Computed values

[r2SCAN+rVV10] rhombohedral NaIn2NpBr6 [#146]: magnetisation = 0.13 T
[DFT-HSE06] hexagonal LaRhTe [#194]: theoretical band gap = 0.00 eV
[DFT-r2SCAN] tetragonal ordered CaIn0.8Ga0.2 [#123]: field gradient Vzz (Ga) = 0.92 ×10²¹ V/m², field gradient's asymmetry (Ga) = 0.00, quadrupole coupling size (Ga) = 3.81 MHz, highest NQR line (Ga) = 1.91 MHz
[DFT-r2SCAN] VRu2Ir [P1]: elastic constant (C45) = 8.2 GPa, elastic constant (C46) = 8.1 GPa, elastic constant (C56) = -7.6 GPa
[DFT-r2SCAN] monoclinic Rb2TlF3 [#12]: electron density of states mass = 0.95 m_e, effective density of conduction states at 300 K = 2.3e+19 per cm³, distance to the next conduction band = 0.53 eV, hole mass = 4.2 m_e, hole density of states mass = 6.2 m_e, effective density of valence states at 300 K = 3.8e+20 per cm³
[DFT-r2SCAN] Ba5Sr4Ca3 [P-1]: formation energy = 0.01 eV/atom
[DFT-r2SCAN] tetragonal Pt4Zn [#87]: volume = 15.0 Å³/atom
[DFT-r2SCAN] orthorhombic NbV3Ru2 [#65]: absorption of a small sphere in water (400 to 700 nm) = 7.9 μm²/μm³, absorption of a small sphere in water (700 to 1350 nm) = 3.0 μm²/μm³
[DFT-r2SCAN] cubic CoNiZnSn [#216]: states at the Fermi level per eV per atom of its element (Co 3d) = 0.38, states at the Fermi level per eV per atom of its element (Ni 3d) = 0.21, states at the Fermi level per eV per atom of its element (Zn 3d) = 0.009, states at the Fermi level per eV per atom of its element (Sn 5s) = 0.030, states at the Fermi level per eV per atom of its element (Sn 5p) = 0.22
[DFT-r2SCAN] Pu3SnH [Pm-3m]: sizes of spin moments (with spin-orbit coupling, Pu) = 4.60 μB, sizes of spin moments (with spin-orbit coupling, Sn) = 0.26 μB, net spin moment (with spin-orbit coupling) = 18.23 μB per formula unit
[DFT-r2SCAN] hexagonal Zr6IrP2 [#189]: states at Fermi level with spin-orbit coupling = 0.90 per eV per atom, cohesive energy with spin-orbit coupling = 6.17 eV/atom
[r2SCAN+rVV10 shifted to the HSE06 gap] hexagonal Y3AsTe3 [#176]: refractive index at long wavelengths = 2.97, electronic permittivity = 8.81, refractive index at 589 nm = 3.11, birefringence at long wavelengths = 0.454, birefringence at 589 nm = 0.632, onset of direct absorption at 1 per μm = 0.93 eV